Computed values

Crystal  Symmetry  Case  Method  Remark  Result  measured
Sc3GaAl2N6  Amm2  -1.2% biaxial strain in the (100) plane  DFT (PBEsol)  -  harmonic mean of the directional hole effective masses 0.404 mₑ; ΔE vs. the undeformed cell 4.286 meV/atom; average in-plane stress (tensile positive) -4.770 GPa  -
WSSe  P3m1  +1.6% biaxial strain in the (0001) plane  rev-vdW-DF2  -  harmonic mean of the directional hole effective masses 0.823 mₑ; ΔE vs. the undeformed cell 7.724 meV/atom; average in-plane stress (tensile positive) 3.873 GPa  -
Pb<sub>2</sub>BiTaO<sub>6</sub>  Amm2  +1.12% shear strain between [001] and [100]  DFT (r2SCAN)  -  harmonic mean of the directional hole effective masses 0.651 mₑ; ΔE vs. the undeformed cell -0.052 meV/atom; τ -0.088 GPa  -
CsAgO  I4/mmm  -  DFT (PBEsol)  -  harmonic mean of the directional hole effective masses 2.248 mₑ  -
Al<sub>6</sub>PAs<sub>3</sub>Sb<sub>2</sub>  P3m1  at 4 GPa  DFT (r2SCAN)  -  harmonic mean of the directional hole effective masses 0.285 mₑ  -
SbNbC<sub>2</sub>  -  2D sheet  PBE+SOC  -  harmonic mean of the directional hole effective masses 0.676 mₑ  -
mercurous sulfate  P2/c  -1% biaxial strain in the (001) plane  vdW-DF2  -  harmonic mean of the directional hole effective masses 0.467 mₑ; ΔE vs. the undeformed cell 0.696 meV/atom; average in-plane stress (tensile positive) -0.544 GPa  -
InY<sub>3</sub>Al<sub>2</sub>N<sub>6</sub>  Cm  -  DFT (PBEsol)  -  harmonic mean of the directional hole effective masses 0.685 mₑ  -
ordered Ge<sub>0.5</sub>Si<sub>2.5</sub>N<sub>4</sub>  Pm  +1.5% biaxial strain in the (001) plane  revPBE  -  harmonic mean of the directional hole effective masses 1.037 mₑ  -
sodium orthostannate  P-1  -1% uniaxial strain along [001]  DFT (PBE)  doubtful  harmonic mean of the directional hole effective masses 7.672 mₑ  -
ordered Cd<sub>0.5</sub>Mg<sub>0.5</sub>Te  P3m1  +0.8% biaxial strain in the (0001) plane  PBE+D3(BJ)  -  harmonic mean of the directional hole effective masses 0.361 mₑ; ΔE vs. the undeformed cell 0.763 meV/atom; average in-plane stress (tensile positive) 0.521 GPa  -
BaSc<sub>2</sub>B<sub>2</sub>O<sub>7</sub>  R32  -  DFT (LDA)  doubtful  harmonic mean of the directional hole effective masses 2.148 mₑ  -
Li2CuTeS3I  Cm  +1% biaxial strain in the (010) plane  GLLB-SC  -  harmonic mean of the directional hole effective masses 0.724 mₑ  -
ordered Ge<sub>2.5</sub>Si<sub>0.5</sub>N<sub>4</sub>  I-4  +1% biaxial strain in the (001) plane  DFT (LDA)  doubtful  harmonic mean of the directional hole effective masses 1.433 mₑ  -
SnGeSi2O8  Immm  -  PBE+U  -  harmonic mean of the directional hole effective masses 1.404 mₑ  -
ordered In₀.₂₅Ga₀.₂₅Al₀.₅N  P3m1, trigonal  (0001) plane strained biaxially by +1%  DFT (PBE)  -  harmonic mean of the directional hole effective masses 0.654 mₑ; ΔE vs. the undeformed cell 2.586 meV/atom; average in-plane stress (tensile positive) 3.414 GPa  -
GeSi3O8  P3  at 1.5 GPa  DFT (PBEsol)  -  harmonic mean of the directional hole effective masses 1.918 mₑ  -
wurtzite GaN  P63mc  +0.75% biaxial strain in the (0001) plane  PBE+D3(BJ)  -  harmonic mean of the directional hole effective masses 0.376 mₑ; ΔE vs. the undeformed cell 1.671 meV/atom; average in-plane stress (tensile positive) 2.939 GPa  unstrained GaN (P63mc): hole mass = 0.6 m_e (density-of-states)
Mo2SSe2Te  P3m1  -  PBE+D3(BJ)  -  harmonic mean of the directional hole effective masses 1.000 mₑ  -
MgVAsO<sub>6</sub>  Cm  -  DFT (PBEsol)  doubtful  harmonic mean of the directional hole effective masses 5.626 mₑ  -
Li<sub>3</sub>NbS<sub>4</sub>  P-43m  +1.5% biaxial strain in the (001) plane  optB88-vdW  doubtful  harmonic mean of the directional hole effective masses 2.045 mₑ  -
Hf<sub>2</sub>ZrTiO<sub>8</sub>  I-42m  +1% uniaxial strain along [110]  DFT (PBEsol)  -  harmonic mean of the directional hole effective masses 1.553 mₑ; ΔE vs. the undeformed cell -0.171 meV/atom; stress along the uniaxial loading direction (positive for tension) -0.383 GPa  -
TiSiN2O  Cc  at 4 GPa  DFT (r2SCAN)  -  harmonic mean of the directional hole effective masses 2.497 mₑ  -
Cd<sub>6</sub>S<sub>5</sub>Se  P3m1  +1.6% biaxial strain in the (10-10) plane, other dimensions held  DFT (PBEsol)  -  harmonic mean of the directional hole effective masses 0.333 mₑ; ΔE vs. the undeformed cell 4.675 meV/atom; average in-plane stress (tensile positive) 2.004 GPa  -
ordered Sn<sub>0.5</sub>Si<sub>0.5</sub>O<sub>2</sub>  P-6m2  on the lattice of GeSiO4  DFT (PBE)  doubtful  harmonic mean of the directional hole effective masses 6.492 mₑ  -
HfSi<sub>3</sub>O<sub>8</sub>  P2/m  -  revPBE  -  harmonic mean of the directional hole effective masses 1.726 mₑ  -
GaAlO3  Pmn21  -0.5% biaxial strain in the (001) plane  DFT (LDA)  doubtful  harmonic mean of the directional hole effective masses 2.331 mₑ  -
gold(III) oxide  Fdd2  +0.8% uniaxial strain along [001]  DFT (PBEsol)  -  harmonic mean of the directional hole effective masses 2.069 mₑ; ΔE vs. the undeformed cell 0.035 meV/atom; stress along the uniaxial loading direction (positive for tension) 0.352 GPa  -
SnPtS<sub>4</sub>  -  2D sheet, +2% uniaxial strain along a shortest lattice vector  DFT (PBEsol)  -  harmonic mean of the directional hole effective masses 0.483 mₑ; ΔE vs. the undeformed cell 3.640 meV/atom; σ<sub>2D</sub> (uniaxial, tensile positive) 1.632 N/m  -
Sr<sub>2</sub>ZrSnO<sub>6</sub>  P4/mmm  -  PW91  doubtful  harmonic mean of the directional hole effective masses 1.361 mₑ  -
SnGeSi<sub>4</sub>N<sub>8</sub>  Pm  -  DFT (PBE)  doubtful  harmonic mean of the directional hole effective masses 1.454 mₑ  -
ordered Mg<sub>0.4</sub>Zn<sub>0.6</sub>S  R3m  +3% biaxial strain in the (0001) plane  DFT (PBEsol)  -  harmonic mean of the directional hole effective masses 0.667 mₑ; ΔE vs. the undeformed cell 13.76 meV/atom; average in-plane stress (tensile positive) 3.569 GPa  -